Simulation summary

YSc2ZrSb2 (I4mm), (100) surface, 8.3 Å film
functional: SCAN+rVV10
N(E) within ~0.2 eV of EF: 1.086 states/eV per atom

Bi3Sc9CN2 (P-3m1)
functional: DFT (r2SCAN)
E_f: -1.0 eV atom⁻¹

CaMg3O8 (R-3)
functional: DD-PBE0
calculated electronic band gap: 7.3 eV

RhPd3 (I4/mmm), Co substituting for Pd (site 1 of 2), 1 in 24
functional: MACE-MPA-0 (machine-learned potential)
substitution energy: 0.1 eV